| compound | system | functional | work function Φ of the adsorbate/substrate system [eV] |
|---|---|---|---|
| clean (100) surface of copper | intact adsorbed SiMe2(NMe2)2, surface coverage 0.99 nm⁻² | r2SCAN on r2SCAN+rVV10 geometries | 2.90 |